| Formula | Space group | System | Method | Remark | Result | experiment |
|---|---|---|---|---|---|---|
| cadmium mercury sulfide (CdHgS$_2$) | #156 | (10$\bar{1}$0) in-plane biaxial strain of -3.6%, no out-of-plane cell relaxation | PET-OMAD-S (machine-learned potential) | - | strain energy per atom 28.06 meV per atom; average of the two in-plane principal stresses (tension taken as positive) -5.365 GPa | - |
| barium titanium tin oxide (Ba$_2$TiSnO$_6$) | #25 | - | optB86b-vdW | - | m$_e$* 0.36 m_0 | - |
| yttrium tantalum oxide (YTaO$_4$) | #65 | - | SevenNet-0 (machine-learned potential) | without LO-TO splitting | ω$_{max}$(Γ) 771 1/cm | YTaO4 (M fergusonite (monoclinic)): highest zone-centre phonon = 825 cm⁻¹ (Raman-active modes only, Raman spectroscopy) |
| CdB$_2$HfO$_6$ | #148 | +0.8% (0001) biaxial strain | HSE06@PBE | - | calculated E$_g$ (direct) 6.231 eV | - |
| TiNbRu2 | P4/mmm | - | GGA-PBEsol | - | bulk modulus B$_0$ 246 GPa | - |
| indium silver oxide (In$_3$Ag$_5$O$_4$) | #12 | - | PW91 | - | electronic density of states near the Fermi level (within about 0.4 eV) 0.110 states/eV per atom | - |
| tungsten arsenide (WAs$_2$) | #12 | - | r²SCAN | - | electronic density of states near the Fermi level (within about 0.2 eV) 0.373 states/eV per atom | - |
| PdNiZn2 | P4/mmm | - | GGA-PBEsol | doubtful: it includes the strain energy of another functional's geometry | E$_f$ -0.4 eV atom⁻¹ | - |